According to r²SCAN, kesterite SnBeCu₂Se₄ has a maximum longitudinal piezoelectric stress coefficient of 0.10 C/m2, a largest longitudinal piezoelectric charge coefficient of 1.2 pC/N, a maximum piezoelectric strain constant in shear of 2.3 pC/N, a hydrostatic charge coefficient dh (absolute value) of 0.0 pC/N, a maximum g33 over all directions of 10.3 mV m/N and a largest squared thickness coupling factor of 0.1 %.
According to r²SCAN, orthorhombic silver gallium sulfide has a maximum longitudinal piezoelectric stress coefficient of 0.30 C/m2, a largest longitudinal piezoelectric charge coefficient of 5.0 pC/N, a maximum piezoelectric strain constant in shear of 8.8 pC/N, a hydrostatic charge coefficient dh (absolute value) of 0.8 pC/N, a maximum g33 over all directions of 60.7 mV m/N and a largest squared thickness coupling factor of 0.9 %.